Calculated properties

## ε-TaN(10-11), N-terminated, with one top-plane N replaced by S
BEEF-vdW on rescaled rev-vdW-DF2 geometries results
remark: the same calculation in rev-vdW-DF2 missed its lab check on pure metals
substitution energy (S taken from gaseous H2S minus H2, N returned to gaseous NH3 minus 3/2 H2): -1.01 eV
segregation energy (from the like site 4.8 Å deep, negative if this site is favored): -3.72 eV